orthorhombic Fe6AlSi5(001) (Immm) (film 5.8 angstroms in thickness) was studied in MS-PBEl, where its density of states within about 0.2 eV of the Fermi level equals 0.519 states/eV per atom, its spin polarisation near the Fermi level equals 3.63 % and its largest spin moment on one atom equals 1.588 μB.

Within DFT-r2SCAN, trigonal ordered Zr0.5Ti0.5N(10-10) (P-3m1) (film 9.0 angstroms in thickness) is found to have a density of states within about 0.2 eV of the Fermi level of 0.395 states/eV per atom.